Compound	Case	Functional	Remark	Energy released on binding a free S atom, with the defect in charge state 0 both before and after [eV]	Energy released on binding a free S atom, with the defect in charge state -1 both before and after [eV]	E_bind (isolated S atom reference, E_F = E_VBM(Si), > 0 if bound) [eV]	Sulfur binding energy referenced to the free atom for a Fermi level in the middle of the silicon band gap (positive when bound) [eV]	E_bind (isolated S atom reference, E_F = E_CBM(Si), > 0 if bound) [eV]
a Si dangling bond (backed by three O) with added S near the interface of SiO2 on Si(110)	4.3 Å into the amorphous SiO2 from interface 2	HSE06	one site in one model; the site was built around H, so may be tight; a lower structure may be missing; not checked against measurements	3.48	4.83	2.63	3.19	3.94